Relaxed structures from a DFT study of interstitial O near the interface of amorphous HfO2 on amorphous InGaZn4O7

They can include metastable forms and reference structures, such as a clean host or a free molecule. Learned potentials proposed many of the starting structures, and made any amorphous part.

A periodic cell (Ga11Hf40In11O158Zn44, charge +1, net moment 1 μB), relaxed in r2SCAN:
264
Lattice="11 0 0 0 11 0 0 0 26.5684" pbc="T T T"
O 4.346 8.671 0.223
O 10.949 7.079 0.501
O 2.974 6.506 0.683
O 6.75 8.957 0.905
O 9.678 9.339 0.89
In 1.524 2.565 0.969
Zn 7.338 7.11 1.119
O 6.191 5.544 1.337
Zn 5.989 1.787 1.441
O 5.185 0.012 1.513
O 1.273 4.511 1.528
Zn 0.168 10.52 1.51
Zn 2.886 8.339 1.577
In 8.017 10.469 1.556
O 1.91 9.911 1.857
Zn 4.446 6.022 1.99
O 10.924 1.511 2.093
Zn 10.149 7.782 2.162
Zn 3.391 0.077 2.252
O 7.86 1.412 2.278
O 2.689 1.872 2.548
O 5.421 3.234 2.549
Zn 5.566 9.132 2.531
O 8.928 4.094 2.705
Zn 6.955 4.356 2.71
Ga 9.345 2.331 2.799
O 8.406 7.209 2.8
O 4.304 7.775 2.942
Zn 1.497 5.19 3.281
O 3.484 5.408 3.63
O 0.12 6.532 3.634
O 7.09 9.953 3.565
Zn 1.027 1.843 3.785
In 3.794 3.233 3.789
O 10.286 9.212 3.87
O 4.076 10.555 4.065
In 9.057 5.689 4.153
Zn 5.865 0.231 4.411
O 1.755 3.537 4.475
Zn 8.241 8.691 4.461
O 9.982 1.877 4.551
O 7.099 4.875 4.63
O 2.225 8.339 4.594
Ga 3.651 7.023 4.66
Ga 0.423 7.991 4.743
Zn 10.163 10.944 4.759
O 5.091 2.06 5.035
O 1.31 0.29 5.114
Ga 2.777 10.019 5.177
Zn 6.428 3.354 5.516
O 8.304 7.197 5.67
O 5.078 7.369 5.766
O 10.084 4.965 5.878
Zn 1.082 4.695 5.957
Zn 9.601 3.071 6.141
Zn 6.558 6.139 6.122
O 8.914 10.37 6.117
O 2.424 6.1 6.263
O 6.051 10.848 6.401
O 0.114 7.946 6.551
Ga 1.214 1.356 6.661
Zn 4.71 1.302 6.772
O 7.81 2.421 6.754
Zn 5.394 8.992 6.761
O 0.497 3.005 6.944
O 5.367 4.489 6.881
O 3.326 9.49 6.898
Ga 7.732 0.502 6.957
In 9.491 6.592 7.335
O 2.887 1.136 7.404
Zn 10.248 9.567 7.386
Zn 3.745 5.312 7.495
Zn 2.02 7.685 7.536
O 0.093 0.33 7.704
O 7.638 5.542 7.964
In 6.598 3.664 8.433
O 6.375 8.357 8.364
O 5.258 2.02 8.507
Ga 2.686 10.467 8.47
Zn 0.661 3.895 8.741
O 10.7 5.576 8.736
O 7.733 0.281 8.766
O 3.505 6.917 8.844
O 9.43 8.392 8.754
O 1.453 9.113 8.812
O 2.624 4.159 8.879
Zn 3.338 2.369 9.2
Ga 0.243 0.939 9.447
Zn 4.652 8.37 9.459
Zn 5.76 0.552 9.637
In 6.745 6.474 9.606
O 4.209 10.261 9.599
O 2.049 0.788 9.825
O 10.677 2.611 9.817
In 7.734 9.354 9.802
O 5.352 4.907 10.019
In 10.971 8.953 10.323
Zn 8.278 1.372 10.428
O 7.377 3.136 10.413
In 3.291 5.524 10.441
O 10.117 10.884 10.391
Ga 10.287 5.932 10.467
O 8.435 6.137 10.876
O 6.054 8.001 10.869
O 4.082 2.107 11.032
O 0.561 7.113 11.066
O 6.918 10.989 11.101
Zn 5.578 3.366 11.355
O 8.948 8.869 11.504
In 3.322 10.996 11.521
Zn 8.414 4.291 11.643
O 10.412 4.568 11.727
Zn 10.766 2.646 11.773
O 1.58 9.798 11.913
O 2.279 4.597 12.059
O 3.707 6.887 12.102
Zn 2.069 7.962 12.179
Zn 9.404 10.638 12.241
O 9.083 1.614 12.289
Zn 2.743 2.679 12.386
Zn 8.28 7.398 12.547
Ga 5.16 7.955 12.575
O 4.695 9.744 12.581
Zn 6.366 10.779 12.938
O 1.016 1.835 12.964
Zn 0.566 5.456 13.066
O 5.134 4.014 13.151
O 3.694 0.951 13.446
O 6.53 7.025 13.424
O 8.166 4.116 13.565
Zn 3.489 5.146 13.572
Zn 1.031 10.877 13.675
O 6.529 1.616 13.768
Ga 8.256 2.282 13.85
O 1.368 7.131 13.775
O 9.526 6.676 13.881
O 10.193 9.986 13.876
Zn 6.461 5.087 13.984
Zn 10.725 8.134 14.313
O 7.135 9.584 14.28
O 2.946 3.222 14.399
O 10.922 4.281 14.631
Zn 4.058 10.268 14.589
Hf 4.795 2.239 14.657
O 4.493 8.219 14.721
O 2.162 9.733 14.87
Hf 1.127 2.704 14.971
O 9.289 1.533 15.175
Hf 9.263 5.265 15.33
O 3.106 5.77 15.387
Hf 2.555 7.724 15.416
Hf 8.715 10.331 15.357
Hf 6.476 7.845 15.53
O 0.953 0.869 15.587
O 7.241 5.901 15.618
O 4.739 0.694 16.006
O 5.115 3.777 16.009
O 0.615 7.962 16.149
O 8.439 8.353 16.113
O 8.179 3.77 16.229
O 7.506 0.466 16.534
O 10.209 10.018 16.625
O 1.818 3.322 16.809
Hf 1.275 10.286 16.843
Hf 3.383 4.63 17.048
O 5.338 6.563 17.018
O 5.837 9.097 17.01
O 9.789 6.027 17.123
Hf 8.707 2.071 17.199
O 2.862 8.784 17.187
Hf 6.576 4.718 17.364
Hf 10.062 8.036 17.448
Hf 5.814 0.056 17.642
O 1.909 0.703 18.067
O 10.229 3.518 18.053
O 2.916 6.198 18.242
Hf 4.407 7.915 18.198
O 10.116 1.043 18.304
O 7.214 2.85 18.314
Hf 0.888 2.312 18.508
O 4.85 4.253 18.473
O 0.281 9.408 18.638
O 7.66 5.814 18.752
O 8.726 8.643 18.924
O 7.462 0.263 18.998
O 4.699 9.876 18.962
O 5.069 1.492 19.21
Hf 9.544 5.097 19.169
O 2.278 3.779 19.255
O 0.256 6.849 19.31
Hf 9.335 10.596 19.533
O 5.61 7.398 19.811
Hf 1.837 5.68 20.034
Hf 4.151 3.237 20.071
Hf 7.168 1.959 20.276
Hf 7.616 7.638 20.269
Hf 1.052 8.763 20.33
O 8.615 3.603 20.365
O 2.788 7.609 20.449
O 0.589 1.989 20.516
O 2.353 10.319 20.5
Hf 4.315 10.974 20.535
O 10.934 4.67 20.715
O 8.931 1.078 20.866
O 8.932 6.364 20.965
O 5.877 3.4 21.096
O 3.598 5.095 21.122
O 10.838 10.335 21.055
O 3.287 1.67 21.168
O 8.263 9.469 21.269
O 6.125 0.504 21.442
Hf 9.967 2.702 21.554
Hf 4.628 7.377 21.622
Hf 1.554 0.69 21.816
O 4.659 9.438 21.87
O 10.91 8 22.013
O 6.631 7.93 22.158
O 1.41 6.045 22.253
Hf 10.274 5.88 22.406
O 7.848 2.514 22.714
O 5.605 5.834 22.687
Hf 9.747 9.756 22.746
Hf 6.498 10.009 22.723
Hf 6.51 4.027 22.944
O 10.876 1.247 22.971
O 1.856 3.492 23.032
O 1.769 9.771 22.965
Hf 3.129 4.897 23.138
O 10.304 3.959 23.162
O 3.491 7.285 23.32
O 8.164 5.383 23.492
Hf 1.434 7.78 23.495
O 4.624 3.477 23.64
O 8.236 10.827 23.577
O 2.353 1.096 23.748
O 8.71 8.204 23.766
Hf 7.011 7.03 24.088
O 5.682 0.584 24.248
Hf 0.613 2.676 24.393
O 10.897 6.652 24.429
O 10.859 9.335 24.445
O 5.904 8.836 24.526
Hf 7.767 1.458 24.653
Hf 3.993 1.881 24.798
Zn 9.1 4.145 24.859
O 2.461 5.756 24.883
Hf 1.748 10.459 24.937
O 7.095 3.502 25.023
O 9.523 2.192 25.08
O 5.517 6.108 25.286
O 2.168 8.494 25.291
Hf 3.886 7.267 25.488
Hf 9.794 8.009 25.61
O 2.458 2.976 25.679
O 10.972 4.163 25.717
O 3.587 0.048 25.761
O 8.138 6.918 25.895
O 0.966 1.208 25.99
Hf 5.503 10.201 26.086
O 0.114 0.042 26.152
O 7.279 0.359 26.309
Zn 5.888 4.456 26.296
O 5.205 2.621 26.363
Hf 1.125 5.63 26.424

A periodic cell (Ga11Hf40In11O158Zn44, charge +2), relaxed in r2SCAN:
264
Lattice="11 0 0 0 11 0 0 0 26.5684" pbc="T T T"
O 4.346 8.594 0.228
O 10.953 7.108 0.553
O 2.936 6.472 0.687
In 1.418 2.492 0.872
O 9.71 9.466 0.858
O 6.728 8.865 0.961
Zn 0.132 10.783 1.032
Zn 7.37 7.036 1.121
O 6.175 5.499 1.311
Zn 5.939 1.739 1.427
O 1.861 9.973 1.397
O 1.261 4.46 1.486
Zn 2.812 8.342 1.529
O 5.167 10.953 1.526
In 7.966 10.411 1.614
Zn 4.425 5.988 1.982
O 10.853 1.52 2.055
Zn 3.313 0.043 2.151
Zn 10.172 7.89 2.194
O 7.791 1.368 2.283
O 2.613 1.833 2.477
O 5.331 3.22 2.458
Zn 5.516 9.071 2.562
O 8.856 4.067 2.68
Zn 6.887 4.298 2.704
Ga 9.277 2.305 2.775
O 8.432 7.213 2.773
O 4.201 7.752 2.908
Zn 1.464 5.145 3.239
O 3.454 5.369 3.612
O 0.106 6.482 3.649
O 7.029 9.907 3.594
Zn 0.976 1.81 3.733
In 3.727 3.184 3.73
O 10.244 9.148 3.909
O 3.981 10.546 3.993
In 9.027 5.675 4.117
Zn 5.778 0.208 4.379
O 1.708 3.496 4.446
O 9.934 1.845 4.521
Zn 8.215 8.697 4.523
O 7.056 4.855 4.603
O 2.172 8.332 4.56
Ga 3.585 6.987 4.65
Zn 10.146 10.913 4.734
Ga 0.39 7.929 4.771
O 5.045 2.05 4.995
O 1.262 0.272 5.092
Ga 2.731 10.003 5.164
Zn 6.385 3.335 5.504
O 8.258 7.159 5.671
O 5.043 7.358 5.719
Zn 1.041 4.672 5.917
O 10.039 4.942 5.858
Zn 9.563 3.046 6.11
Zn 6.515 6.118 6.1
O 8.876 10.34 6.096
O 2.393 6.084 6.236
O 5.998 10.835 6.377
Ga 1.178 1.343 6.636
O 0.084 7.912 6.577
O 7.767 2.399 6.731
Zn 5.358 8.967 6.743
Zn 4.675 1.307 6.751
Ga 7.688 0.479 6.928
O 0.461 2.99 6.928
O 5.345 4.486 6.873
O 3.291 9.47 6.878
In 9.458 6.556 7.332
O 2.854 1.117 7.377
Zn 10.21 9.552 7.38
Zn 3.706 5.29 7.483
Zn 1.986 7.664 7.546
O 0.069 0.31 7.692
O 7.613 5.519 7.971
O 6.347 8.339 8.35
In 6.575 3.651 8.431
O 5.218 2.016 8.499
Ga 2.665 10.459 8.452
O 7.699 0.266 8.742
Zn 0.637 3.883 8.722
O 10.685 5.568 8.736
O 3.478 6.901 8.832
O 9.4 8.379 8.755
O 1.441 9.103 8.819
O 2.603 4.149 8.875
Zn 3.311 2.36 9.202
Ga 0.227 0.929 9.432
Zn 4.629 8.356 9.439
Zn 5.754 0.531 9.596
In 6.733 6.465 9.61
O 4.192 10.252 9.586
O 2.037 0.785 9.81
O 10.666 2.6 9.815
In 7.715 9.344 9.798
O 5.336 4.9 10.023
In 10.946 8.941 10.312
Zn 8.269 1.36 10.425
O 7.363 3.124 10.412
In 3.279 5.518 10.439
O 10.101 10.879 10.382
Ga 10.278 5.921 10.47
O 8.424 6.129 10.884
O 6.035 8.006 10.859
O 4.058 2.108 11.048
O 0.544 7.111 11.079
O 6.9 10.99 11.085
Zn 5.571 3.363 11.362
O 8.935 8.872 11.508
In 3.318 10.994 11.503
Zn 8.409 4.277 11.644
O 10.411 4.561 11.732
Zn 10.764 2.636 11.77
O 1.586 9.806 11.924
O 2.283 4.599 12.071
O 3.703 6.896 12.104
Zn 2.057 7.963 12.183
Zn 9.42 10.634 12.243
O 9.079 1.606 12.294
Zn 2.74 2.681 12.403
Zn 8.292 7.392 12.554
Ga 5.162 7.958 12.569
O 4.71 9.762 12.593
Zn 6.401 10.788 12.933
O 1.013 1.842 12.977
Zn 0.556 5.464 13.072
O 5.143 4.022 13.161
O 6.531 7.039 13.431
O 3.679 0.94 13.461
O 8.178 4.12 13.574
Zn 3.496 5.156 13.578
Zn 1.049 10.882 13.687
O 6.537 1.623 13.775
O 1.377 7.134 13.791
Ga 8.27 2.287 13.861
O 9.539 6.682 13.893
O 10.21 9.993 13.882
Zn 6.479 5.095 13.987
Zn 10.736 8.143 14.325
O 7.158 9.6 14.286
O 2.956 3.213 14.391
O 10.935 4.293 14.649
Zn 4.076 10.266 14.576
Hf 4.814 2.254 14.677
O 4.503 8.246 14.732
O 2.181 9.739 14.883
Hf 1.13 2.708 14.986
O 9.317 1.548 15.185
Hf 9.284 5.278 15.355
O 3.125 5.777 15.401
Hf 2.563 7.73 15.434
Hf 8.738 10.352 15.363
Hf 6.501 7.86 15.533
O 0.983 0.873 15.606
O 7.264 5.913 15.622
O 4.757 0.689 16.001
O 5.123 3.777 16.02
O 8.461 8.373 16.125
O 8.205 3.78 16.248
O 0.631 7.981 16.171
O 7.519 0.491 16.527
O 10.234 10.038 16.634
O 1.839 3.332 16.813
Hf 1.304 10.303 16.874
O 5.361 6.581 17.018
O 5.864 9.114 17.016
Hf 3.399 4.648 17.076
O 9.818 6.055 17.149
Hf 8.727 2.075 17.225
O 2.886 8.798 17.203
Hf 6.6 4.735 17.375
Hf 10.072 8.072 17.463
Hf 5.843 0.074 17.652
O 1.941 0.72 18.096
O 10.25 3.528 18.081
Hf 4.445 7.935 18.203
O 10.158 1.057 18.315
O 7.253 2.886 18.342
O 2.954 6.224 18.272
Hf 0.914 2.332 18.531
O 4.875 4.265 18.48
O 0.291 9.439 18.677
O 7.673 5.827 18.752
O 8.738 8.699 18.935
O 7.517 0.309 18.99
O 4.734 9.89 18.977
O 5.098 1.503 19.213
Hf 9.548 5.113 19.18
O 2.309 3.798 19.253
O 0.322 6.896 19.375
Hf 9.381 10.623 19.574
O 5.647 7.434 19.828
Hf 4.182 3.24 20.074
Hf 1.882 5.697 20.063
Hf 7.202 1.987 20.297
Hf 7.658 7.703 20.295
O 8.627 3.661 20.418
Hf 1.056 8.763 20.374
O 2.81 7.623 20.522
O 2.393 10.308 20.548
O 0.621 2.009 20.551
Hf 4.356 10.984 20.555
O 10.95 4.68 20.737
O 8.979 1.128 20.87
O 9.014 6.434 20.896
O 5.902 3.428 21.096
O 3.631 5.075 21.13
O 10.88 10.363 21.105
O 3.321 1.67 21.188
O 8.344 9.543 21.331
O 6.18 0.508 21.419
Hf 9.992 2.739 21.589
Hf 4.684 7.444 21.641
Hf 1.583 0.686 21.821
O 4.707 9.473 21.92
O 10.923 8.027 22.106
O 6.707 7.976 22.163
O 1.45 6.024 22.272
Hf 10.3 5.919 22.376
O 7.866 2.539 22.709
O 5.654 5.888 22.674
Hf 6.609 10.056 22.728
Hf 6.626 4.107 22.896
Hf 9.817 9.924 22.886
O 10.894 1.251 23.004
O 1.708 9.76 23.031
O 1.974 3.461 23.071
Hf 3.233 4.904 23.141
O 10.381 3.949 23.221
O 8.3 5.559 23.339
O 3.535 7.235 23.341
Hf 1.503 7.75 23.495
O 8.254 10.989 23.625
O 4.758 3.514 23.672
O 2.379 1.07 23.781
O 8.735 8.379 23.866
Hf 7.071 7.089 24.112
O 5.724 0.575 24.169
Hf 0.785 2.598 24.407
O 10.933 6.72 24.478
O 5.939 8.83 24.514
O 10.811 9.642 24.724
Hf 7.482 1.529 24.788
Hf 4.082 1.904 24.811
Zn 9.226 4.384 24.824
O 2.475 5.69 24.896
O 9.572 2.086 25.016
O 7.387 3.695 24.951
Hf 1.846 10.463 25.017
O 5.572 6.1 25.273
O 2.181 8.444 25.29
Hf 3.895 7.18 25.504
O 3.682 0.051 25.742
O 2.557 2.9 25.715
O 0.02 4.065 25.734
Hf 9.828 8.099 25.657
O 8.2 6.906 25.897
O 0.801 0.939 26.013
Hf 5.505 10.1 26.105
O 5.549 2.437 26.165
Zn 6.044 4.401 26.242
O 7.264 0.147 26.285
O 9.084 1.932 26.259
Hf 1.11 5.643 26.438

A periodic cell (Ga11Hf40In11O158Zn44, charge +2), relaxed in r2SCAN:
264
Lattice="11 0 0 0 11 0 0 0 26.5684" pbc="T T T"
O 4.498 8.573 0.149
O 10.856 7.054 0.583
O 2.951 6.517 0.675
In 1.519 2.514 0.848
O 6.799 8.952 0.983
Zn 0.137 10.749 1.017
O 9.658 9.491 1.133
Zn 7.346 7.097 1.156
O 1.999 10.04 1.192
O 6.168 5.546 1.305
Zn 5.921 1.82 1.463
O 1.324 4.467 1.485
Zn 2.95 8.411 1.464
O 5.28 10.979 1.559
In 7.972 10.535 1.703
O 10.871 1.567 2.014
Zn 4.42 6.004 1.999
Zn 3.398 0.085 2.103
Zn 10.118 7.903 2.244
O 7.775 1.492 2.342
O 2.658 1.851 2.477
O 5.367 3.288 2.559
Zn 5.565 9.115 2.598
O 8.9 4.131 2.692
Zn 6.93 4.369 2.712
Ga 9.317 2.367 2.778
O 8.374 7.219 2.827
O 4.243 7.792 2.896
Zn 1.447 5.169 3.239
O 3.438 5.415 3.619
Zn 0.99 1.826 3.701
O 0.1 6.507 3.664
O 7.044 9.955 3.653
In 3.722 3.225 3.762
O 10.248 9.155 3.998
O 3.992 10.558 3.968
In 9.033 5.706 4.156
Zn 5.771 0.251 4.398
O 1.703 3.517 4.441
O 9.963 1.869 4.519
O 7.07 4.875 4.628
Ga 3.595 7.024 4.647
O 2.186 8.356 4.553
Zn 8.23 8.748 4.591
Zn 10.158 10.941 4.75
Ga 0.41 7.937 4.804
O 5.026 2.069 5.023
O 1.287 0.305 5.079
Ga 2.746 10.03 5.152
Zn 6.382 3.349 5.501
O 8.255 7.184 5.708
O 5.049 7.383 5.719
Zn 1.046 4.691 5.926
O 10.046 4.96 5.88
Zn 9.571 3.062 6.114
Zn 6.515 6.138 6.115
O 8.879 10.365 6.114
O 2.393 6.102 6.244
O 5.997 10.857 6.393
Ga 1.188 1.364 6.629
O 0.102 7.913 6.608
O 7.772 2.417 6.73
Zn 5.357 8.989 6.749
Zn 4.675 1.319 6.774
Ga 7.686 0.502 6.937
O 0.469 3.007 6.93
O 5.347 4.51 6.876
O 3.298 9.505 6.87
O 2.854 1.146 7.392
In 9.461 6.57 7.355
Zn 10.218 9.563 7.384
Zn 3.707 5.307 7.487
Zn 1.983 7.667 7.57
O 0.084 0.321 7.683
O 7.616 5.531 7.983
In 6.577 3.668 8.431
O 6.347 8.354 8.352
O 5.224 2.037 8.509
Ga 2.666 10.477 8.451
O 7.699 0.285 8.749
Zn 0.641 3.892 8.726
O 10.693 5.578 8.744
O 3.482 6.916 8.84
O 9.402 8.395 8.76
O 1.45 9.119 8.827
O 2.606 4.166 8.88
Zn 3.31 2.376 9.206
Ga 0.228 0.94 9.424
Zn 4.63 8.376 9.444
Zn 5.751 0.553 9.613
In 6.729 6.479 9.615
O 4.193 10.27 9.586
O 2.035 0.799 9.817
O 10.664 2.609 9.812
In 7.715 9.36 9.797
O 5.338 4.912 10.029
In 10.95 8.958 10.316
Zn 8.273 1.374 10.416
O 7.362 3.135 10.411
In 3.283 5.527 10.446
O 10.1 10.891 10.373
Ga 10.282 5.933 10.473
O 8.427 6.14 10.879
O 6.038 8.022 10.861
O 4.062 2.117 11.046
O 6.903 0.001 11.089
O 0.549 7.123 11.07
Zn 5.571 3.373 11.364
In 3.309 0.005 11.504
O 8.937 8.885 11.505
Zn 8.415 4.284 11.629
O 10.415 4.565 11.726
Zn 10.771 2.641 11.769
O 1.576 9.812 11.92
O 2.286 4.605 12.076
O 3.705 6.903 12.103
Zn 2.062 7.972 12.166
Zn 9.412 10.649 12.236
O 9.08 1.618 12.281
Zn 2.745 2.685 12.404
Zn 8.285 7.402 12.539
Ga 5.158 7.97 12.569
O 4.697 9.771 12.588
Zn 6.383 10.799 12.929
O 1.016 1.843 12.983
Zn 0.569 5.46 13.059
O 5.139 4.031 13.164
O 6.532 7.048 13.421
O 3.683 0.957 13.457
O 8.177 4.125 13.558
Zn 3.488 5.154 13.603
Zn 1.037 10.894 13.682
O 6.529 1.633 13.768
Ga 8.26 2.292 13.841
O 1.377 7.136 13.769
O 9.539 6.683 13.864
O 10.201 10.005 13.877
Zn 6.478 5.106 13.968
Zn 10.728 8.149 14.287
O 7.134 9.606 14.282
O 2.961 3.225 14.387
O 10.94 4.29 14.635
Zn 4.074 10.281 14.575
Hf 4.811 2.263 14.683
O 4.5 8.244 14.719
O 2.178 9.764 14.875
Hf 1.141 2.719 14.992
O 9.299 1.542 15.163
Hf 9.278 5.275 15.315
O 3.101 5.782 15.433
Hf 2.56 7.738 15.4
Hf 8.717 10.353 15.355
Hf 6.499 7.858 15.52
O 0.959 0.895 15.634
O 7.259 5.911 15.606
O 4.752 0.69 15.996
O 5.114 3.782 16.037
O 0.619 8.002 16.124
O 8.457 8.361 16.093
O 8.203 3.782 16.227
O 7.511 0.49 16.532
O 10.207 10.04 16.633
O 1.864 3.322 16.817
Hf 1.287 10.289 16.854
O 5.361 6.564 17.002
O 5.86 9.105 17.017
Hf 3.402 4.664 17.119
O 9.815 6.029 17.106
Hf 8.738 2.079 17.185
O 2.871 8.767 17.184
Hf 6.606 4.733 17.363
Hf 10.073 8.035 17.43
Hf 5.821 0.071 17.658
O 1.941 0.663 18.129
O 10.26 3.513 18.068
Hf 4.452 7.929 18.173
O 10.154 1.042 18.289
O 7.244 2.854 18.304
O 2.978 6.234 18.342
Hf 0.926 2.299 18.516
O 4.899 4.275 18.501
O 0.31 9.386 18.616
O 7.692 5.84 18.747
O 8.745 8.646 18.9
O 7.478 0.246 18.992
O 4.665 9.887 18.968
O 5.089 1.484 19.199
O 2.316 3.799 19.233
Hf 9.58 5.109 19.177
O 0.288 6.817 19.299
Hf 9.355 10.59 19.54
O 5.627 7.417 19.804
Hf 4.186 3.226 20.077
Hf 1.841 5.657 20.099
Hf 7.201 1.97 20.243
Hf 7.657 7.645 20.25
Hf 1.059 8.749 20.322
O 8.626 3.644 20.366
O 0.619 2.01 20.523
Hf 4.33 10.959 20.576
O 10.937 4.678 20.744
O 2.737 7.557 20.655
O 8.974 1.129 20.81
O 2.387 10.24 20.787
O 8.968 6.382 20.962
O 10.879 10.351 21.017
O 3.303 1.666 21.134
O 5.906 3.356 21.113
O 3.596 4.992 21.206
O 8.386 9.495 21.27
O 6.152 0.502 21.404
Hf 9.992 2.756 21.57
Hf 4.709 7.35 21.639
Hf 1.556 0.761 21.879
O 4.7 9.411 21.916
O 0.023 7.942 21.969
O 6.722 7.993 22.132
O 1.405 5.897 22.344
Hf 10.23 5.934 22.475
O 5.883 5.86 22.555
O 7.952 2.529 22.705
Hf 6.61 10.032 22.675
Hf 9.922 9.793 22.785
Hf 6.572 4.023 22.933
O 10.85 1.239 22.971
O 1.81 3.185 22.98
O 10.361 3.968 23.202
Hf 2.976 4.693 23.163
O 3.617 7.1 23.322
O 1.113 9.76 23.304
Hf 1.603 7.706 23.434
O 8.319 5.412 23.511
O 8.312 10.84 23.509
O 4.673 3.511 23.622
O 2.574 0.842 23.743
O 8.963 8.088 23.681
Hf 7.111 7.047 24.031
O 5.807 0.612 24.213
Hf 0.565 2.523 24.508
O 0.063 6.836 24.498
O 6.153 8.887 24.499
Hf 7.807 1.413 24.661
Hf 4.142 1.898 24.813
Zn 9.133 4.103 24.852
O 2.466 5.666 24.904
O 7.189 3.503 24.976
O 10.042 10.041 25.017
O 2.466 8.49 25.106
O 9.554 2.174 25.159
O 5.636 6.056 25.175
Hf 2.023 10.484 25.175
Hf 3.952 7.106 25.491
O 2.489 2.903 25.563
O 0.014 4.152 25.717
Hf 9.769 8.031 25.661
O 0.225 9.538 25.726
O 3.832 0.116 25.87
O 8.111 6.973 25.921
O 0.864 0.996 26.021
Hf 5.657 10.149 26.087
O 7.372 0.329 26.327
Zn 5.98 4.421 26.259
O 5.228 2.625 26.381
Hf 1.095 5.664 26.457
